Crystal, Case, Method, Remark, ⁶⁷Zn isotropic hyperfine interaction A_iso [MHz], Axial hyperfine parameter b(⁶⁷Zn) (where A∥ = a + 2b) [MHz]
OZn, "N incorporated on the O sublattice adjacent to Ag incorporated on the Zn sublattice, charge +1, spin 1/2, about Cs symmetry, nucleus: Zn with 3 O at 1.94 to 1.96 Å, 3.09 Å from the atom with the most spin, mean of 2 alike", PBEsol on HSE06 geometries, this charge is never the stable one; the ground state is unsure; the isotropic part lacks core polarization, -16.7, -1.13